WGeSi (space group I4mm), (100) surface, 9.8 Å film by PBEsol => vacuum work function 4.91 eV
Cd3Nb(111) (space group #221), 12.2 Å film by RPBE => vacuum work function 3.90 eV
MnP-type zirconium monotelluride(010), 5.7 Å film by PBE => vacuum work function 3.76 eV
Ir4Pt (space group I4/m), (110) surface, 8.6 Å film by PBEsol => vacuum work function 5.26 eV